ωB97X-D3(BJ) predicts that the gas-phase ligand exchange GeH2(CH2CH3)2 + Zn(C2H5)2 → GeH(CH2CH3)3 + ZnH(C2H5) has a length of the reacting Ge–H bond in the first reactant of 1.54 Å, a Mayer's bond order for the reacting germanium-hydrogen bond in the first-listed reactant of 0.95, a Hirshfeld charge of Ge in the first reactant of 0.31 e, a length of the zinc–carbon bond that reacts in the second reactant of 1.96 Å, a Mayer's bond order for the reacting zinc-carbon bond in the second-listed reactant of 0.97 and a Hirshfeld charge at the Zn center of the second reactant of 0.48 e.
ωB97X-D3(BJ) predicts that the gas-phase oxidative addition of GeH4 to NiCl2 to form NiH(GeH3)Cl2 (remark: spin-contaminated; a species has a lower, rearranged form) has a germanium–hydrogen distance across the broken bond in the product of 4.01 Å, a product Mayer bond order for the broken germanium–hydrogen bond of 0.06, a new Ni–Ge bond length in the product of 2.48 Å, a Mayer bond order of the product's new nickel–germanium bond of 0.50, a new Ni–H bond length in the product of 1.54 Å and a Mayer bond order of the product's new nickel–hydrogen bond of 0.59.
ωB97X-D3(BJ) gives the transition state of the gas-phase oxidative addition Rh(C2H4)2(acac) + GeH4 → RhH(C2H4)2(GeH3)(acac) (singlet path; acac: acetylacetonate) a r(Ge–H) for the bond being broken of 1.70 Å, a MBO(Ge–H) for the breaking bond of 0.52, a Rh-Ge distance (forming bond) of 2.64 Å, a BO_Mayer(Rh–Ge) of the forming bond of 0.46, a Rh-H distance (forming bond) of 1.68 Å and a BO_Mayer(Rh–H) of the forming bond of 0.42.